ScSbTe3 [P2/m] by r²SCAN+D3(BJ)-ATM (remark: doubtful) => harmonic mean of the directional hole effective masses 0.284 m_0
Ag4Mg2SiGeTe8 [C2] by PBEsol => harmonic mean of the directional hole effective masses 0.158 m_0, E_mix (ref. MgAg2GeTe4 and MgAg2SiTe4, both I-4) 0.422 meV per atom
Al3PAs2 [Cm] by r2SCAN => harmonic mean of the directional hole effective masses 0.344 m_0
SnZrS4, sheet by PBEsol (remark: doubtful: the gap is so narrow that the bands may be inverted) => harmonic mean of the directional hole effective masses 0.320 m_0
Pb2SiGeO8 [Pm] by AM05 (remark: doubtful) => harmonic mean of the directional hole effective masses 7.274 m_0
brucite MgH2O2 [P-3m1], nanosheet, 1L nanosheet by PBEsol+D3 => harmonic mean of the directional hole effective masses 1.076 m_0
Ge2NPO [Cc] by PBEsol (remark: doubtful) => harmonic mean of the directional hole effective masses 1.415 m_0
SiGe3N4O2 [P1] by LDA (remark: doubtful) => harmonic mean of the directional hole effective masses 2.314 m_0
Rb4AlGa3O8 [P-4m2] by PBE (remark: doubtful) => harmonic mean of the directional hole effective masses 2.567 m_0
BaSnTi2O6 [I4mm] by PBE (remark: doubtful) => harmonic mean of the directional hole effective masses 1.167 m_0
Ga2Al6P7N [Cm] by PBEsol => harmonic mean of the directional hole effective masses 0.482 m_0
Sc3AlInN5 [Imm2] by LDA => harmonic mean of the directional hole effective masses 0.492 m_0, E_mix (ref. Sc3In2N5 and Sc3Al2N5, both Immm) 9.266 meV per atom
Mo2WS2Se4 [Cm] by optB88-vdW => harmonic mean of the directional hole effective masses 0.833 m_0
Al2InLuO6 [R3] by PBE => harmonic mean of the directional hole effective masses 2.266 m_0
AlIn4P2As3 [I-4m2] by vdW-DF-cx => harmonic mean of the directional hole effective masses 0.096 m_0
Zn3BeS4 [P-43m] by PBE => harmonic mean of the directional hole effective masses 0.466 m_0, isotropic shear modulus μ (Hill approximation) 39.21 GPa, VRH Young's modulus 100.2 GPa, maximum phonon frequency at Γ (simulation cell) 480.3 1/cm, E_mix (ref. BeS and ZnS, both F-43m) 21.89 meV per atom, ν (Hill average) 0.278
HfSnO3 [R-3], nanosheet, 1L nanosheet by LDA => harmonic mean of the directional hole effective masses 1.401 m_0
GaTe [R3m], nanosheet, 1L nanosheet by LDA => harmonic mean of the directional hole effective masses 2.271 m_0
SnHfPb2Ag4Se8 [C2] by PBEsol => harmonic mean of the directional hole effective masses 0.726 m_0
GaSc2La3Te9 [P31m] by PBE+D3(BJ) => harmonic mean of the directional hole effective masses 0.702 m_0
Bi2SeSI2 [Pmc2_1] by GLLB-SC => harmonic mean of the directional hole effective masses 1.619 m_0
InSe [R3m], nanosheet, 2 layers thick by LDA => harmonic mean of the directional hole effective masses 1.648 m_0
Ge2COS [Cc] by PBE => harmonic mean of the directional hole effective masses 1.684 m_0
Li2ZnGe2O6 [P2] by r2SCAN => harmonic mean of the directional hole effective masses 3.790 m_0
ScLaY2Si4O14 [C2] by LDA (remark: doubtful) => harmonic mean of the directional hole effective masses 2.442 m_0
W2ZrHfN4O4 [Cm] by BLYP => harmonic mean of the directional hole effective masses 1.881 m_0
Al5YN6 [P2/m] by PBE => harmonic mean of the directional hole effective masses 0.510 m_0
Cd2MgCl6 [P-31m], nanosheet, 1L nanosheet by r²SCAN+D3(BJ) (remark: doubtful) => harmonic mean of the directional hole effective masses 1.485 m_0
SiCO4 [C2221] by PBE => harmonic mean of the directional hole effective masses 2.007 m_0, isotropic shear modulus μ (Hill approximation) 64.46 GPa, VRH Young's modulus 138.6 GPa, ν (Hill average) 0.075, isotropic aggregate V_P 7.172 km/s
GeC2O6 [C222] by revPBE+D3(BJ) (remark: doubtful) => harmonic mean of the directional hole effective masses 2.425 m_0
In3Ga2P3As2 [Cm] by PBE (remark: doubtful: the gap is so narrow that the bands may be inverted) => harmonic mean of the directional hole effective masses 0.052 m_0
rhombohedral CsGeI3 by rSCAN => harmonic mean of the directional hole effective masses 0.173 m_0